DFT results

AlBN2 in No. 8
functional: MACE-MPA-0 (machine-learned potential)
average volume per atom: 9.3 Å³/atom

perovskite RbMnF3 in Pm-3m, neutral Rb vacancy, 30-atom cell
functional: PBE
remark: doubtful
cell spin magnetic moment: 0.004 μB
largest on-site spin moment: 4.048 μB